Computed values

interstitial H defect in the near-interface region of an Al₂O₃/4H-SiC(0001) stack, 5.1 Å into the 4H-SiC from interface 2, the C face, (000-1), of 4H-SiC against Al2O3, bonded to 1 C + 1 Si at charge +1, bonded to 3 Si at charge -1
functional: r2SCAN
remark: one site in one model; shallow levels aren't counted
equilibrium charge state for E_F = E_VBM of 4H-SiC: 1 e
q at E_F = E_CBM (4H-SiC): -1 e